DFT results

At the r2SCAN+rVV10 with HSE06 band edges level, hexagonal ZnS(10-10) [4H polytype] deposited on Cu2CdGeS4(010) shows a valence-band offset (ZnS minus Cu2CdGeS4) of -0.703 eV and a conduction-band offset (ZnS minus Cu2CdGeS4) of 1.04 eV.
At the r2SCAN+rVV10 level, cubic GeTe(100)/SnF3(100) shows a work of separation of 0.217 J/m², a minimum interfacial distance of 2.49 Å and a dipole-induced potential shift at the interface of -0.0498 eV.
According to r2SCAN+rVV10, I41/amd TiO2(101) on I-42d SiO2(100), fit 2 has a minimum interfacial distance of 1.64 Å.
According to r2SCAN with HSE06 band edges, GaOs on a-SiO2 (remark: a learned potential made the glass; doubtful) has a Schottky barrier height for holes of 5.18 eV.
At the r2SCAN+rVV10 level, SrFI on PdSe2 shows an interface binding energy of 10.4 meV/Å², an interlayer distance of 3.55 Å and an interface dipole (ID) of -0.110 eV.
At the r2SCAN+rVV10 level, K(110)/Bi2Se3O10(100) shows a minimum interfacial distance of 2.62 Å and a dipole-induced potential shift at the interface of -2.59 eV.
According to r2SCAN+rVV10, the W(110)–YVO4(110) interface has an interfacial distance of 1.39 Å.
According to r2SCAN+rVV10, the Cr(110)–baddeleyite-type HfO2(−111) interface has an interfacial distance of 1.36 Å.